{"compound": "high-pressure clinoenstatite (MgSiO3)", "space_group": "C2/c", "system": "Fe substituting for Si, 25% Fe", "method": "optPBE-vdW", "total spin moment per cell [μB]": 4, "largest single-site spin moment (m_max) [μB]": 3.035}
{"compound": "YLuSc2O6", "space_group": "R3", "system": "neutral Sc vacancy (site 2 of 2), 40-atom cell", "method": "DFT (PBEsol)", "total spin moment per cell [μB]": 3, "largest single-site spin moment (m_max) [μB]": 0.459}
{"compound": "karrooite (magnesium dititanate)", "system": "ruthenium on the titanium site (Ru_Ti), site fraction 1/12", "method": "r2SCAN+D3(BJ)", "total spin moment per cell [μB]": 2, "largest single-site spin moment (m_max) [μB]": 1.204}
{"compound": "strontium telluride (Sr4Te3)", "space_group": "#166", "system": "neutral tellurium interstitial (Te_i), 28 atoms per supercell", "method": "AM05", "remark": "doubtful", "total spin moment per cell [μB]": 0.154, "largest single-site spin moment (m_max) [μB]": 0.003}
{"compound": "CaF2 (calcium fluoride)", "space_group": "#189", "system": "neutral missing calcium atom (v_Ca) (site 1 of 2), 27 atoms per supercell", "method": "WC", "total spin moment per cell [μB]": 2, "largest single-site spin moment (m_max) [μB]": 0.265}
{"compound": "Mg4Zn4S7Se", "space_group": "#6", "system": "chlorine on the sulfur site (Cl_S) (site 5 of 7), site fraction 1/14", "method": "r2SCAN meta-GGA", "remark": "doubtful", "total spin moment per cell [μB]": 1, "largest single-site spin moment (m_max) [μB]": 0.138}
{"compound": "potassium silver cobalt hydride (K2AgCoH6)", "space_group": "#164", "system": "neutral cobalt interstitial (Co_i), 30 atoms per supercell", "method": "r2SCAN meta-GGA", "remark": "doubtful", "total spin moment per cell [μB]": 3, "largest single-site spin moment (m_max) [μB]": 1.452}
{"compound": "titanium manganese iridium germanide (TiMnIrGe)", "space_group": "#216", "system": "neutral missing titanium atom (v_Ti), 32 atoms per supercell", "method": "HSE06 hybrid DFT", "remark": "doubtful", "total spin moment per cell [μB]": 4, "largest single-site spin moment (m_max) [μB]": 1.615}
{"compound": "Co2Pt5Ni5 intermetallic", "space_group": "#12", "system": "neutral interstitial nitrogen (N_i), 36 atoms per supercell", "method": "r2SCAN+rVV10", "remark": "doubtful", "total spin moment per cell [μB]": 29.3}
{"compound": "SiO2 (silica)", "space_group": "#122", "system": "cadmium on the silicon site (Cd_Si), site fraction 1/16", "method": "r2SCAN meta-GGA", "total spin moment per cell [μB]": 2, "largest single-site spin moment (m_max) [μB]": 0.318}
{"compound": "KUO3", "space_group": "Pm-3m", "system": "Ti substituting for U, 1 in 7", "method": "LDA+U", "total spin moment per cell [μB]": 5, "largest single-site spin moment (m_max) [μB]": 0.711}
{"compound": "CuMoO4-III", "space_group": "P-1", "system": "Hf substituting for Cu, 1 in 4", "method": "WC", "remark": "not the ground state", "total spin moment per cell [μB]": 1, "largest single-site spin moment (m_max) [μB]": 0.257}
{"compound": "Al3B5N5P3", "space_group": "#8", "system": "neutral missing boron atom (v_B) (site 1 of 5), 32 atoms per supercell", "method": "r2SCAN+D3(BJ)", "remark": "doubtful: the cell, or its vacuum, may be too small for this result", "total spin moment per cell [μB]": 0.500, "largest single-site spin moment (m_max) [μB]": 0.152}
{"compound": "Ba2LaRuO6", "space_group": "R-3", "system": "Ti substituting for Ba, 1 in 8", "method": "HLE16", "remark": "not the ground state", "total spin moment per cell [μB]": 10.01, "largest single-site spin moment (m_max) [μB]": 1.926}
{"compound": "NiZnGeO4", "space_group": "Cmcm", "system": "F substituting for O (3-fold site), 12.5% F", "method": "MS2", "remark": "not the ground state; doubtful: the moment doesn't fit the electron count, so bands are partly filled on this k-mesh", "total spin moment per cell [μB]": 3.124, "largest single-site spin moment (m_max) [μB]": 1.695}
{"compound": "MgGeNb2O8", "space_group": "Cm", "system": "neutral Nb vacancy (site 1 of 2), 36-atom cell", "method": "DFT (PBEsol)", "remark": "doubtful", "total spin moment per cell [μB]": 5, "largest single-site spin moment (m_max) [μB]": 1.053}